Simulation summary

HSE06+D3(BJ) run on Sn2SiS3Se3 [P3m1], in the unit cell of Sn2GeS3Se3 (remark: without LO-TO splitting) finished: top zone-centre optical mode = 469 cm-1
PET-OMAD-S (machine-learned potential) run on TiPtAl5 [P4/mmm] (remark: without LO-TO splitting) finished: top zone-centre optical mode = 346 cm-1
MACE-MPA-0 (machine-learned potential) run on HfZrLi2 [P4mm], on the lattice of HfZrAg2 (remark: doubtful: it relaxed to a cell whose proportions differ from the given one's by over 8%; without LO-TO splitting) finished: top zone-centre optical mode = 359 cm-1
HSE06+D3 run on Mg2Al2S2Se3 [P-3m1], -4.5% uniaxial strain along [1-100] (remark: without LO-TO splitting) finished: top zone-centre optical mode = 589 cm-1
optB88-vdW run on HgCaC4N4S4 [I-4] (remark: without LO-TO splitting) finished: top zone-centre optical mode = 2099 cm-1
DFT (PBEsol) run on Al3PAs2 [P3m1], P = 1.5 GPa (remark: without LO-TO splitting) finished: top zone-centre optical mode = 435 cm-1
HSE06 hybrid DFT run on PtCu3 [Pm-3m], +3% uniaxial strain parallel to [110] (remark: without LO-TO splitting) finished: top zone-centre optical mode = 223 cm-1
AM05 run on NaPbH [P21/m] (remark: without LO-TO splitting) finished: top zone-centre optical mode = 1156 cm-1